Calculated properties

Task: estimate the r2SCAN+rVV10 result for Li1 Pa3 Rb3 S8 in No. 166.
Answer: site moments (Pa) 0.89 μB

Q: What does r2SCAN give for Fe1 Ge3 La1 in No. 107?
A: The site moments (La) is -0.09 μB and the site moments (Fe) is 1.71 μB.

Q: What does r2SCAN give for Al2 Am1 O6 Pu1 in No. 8?
A: The site moments (Pu) is 4.40 μB and the site moments (Am) is 5.67 μB.

Task: estimate the r2SCAN+U+rVV10 result for KSrCu2Cl6 in P-1.
Answer: site moments (Cu) 0.33 μB

Q: What does r2SCAN give for CaYRu4 in F-43m?
A: The site moments (Ca) is -0.08 μB, the site moments (Y) is -0.16 μB and the site moments (Ru) is 0.93 μB.

Task: estimate the r2SCAN result for Ba4 O12 Pu1 Ru3 in No. 166.
Answer: site moments (Pu) 3.33 μB

Task: estimate the r2SCAN result for Y6PuO12 in R-3.
Answer: site moments (Pu) 2.05 μB

Q: What does r2SCAN give for Co2 Ni1 Rh1 in No. 51?
A: The site moments (Ni) is 0.87 μB and the site moments (Rh) is 0.92 μB.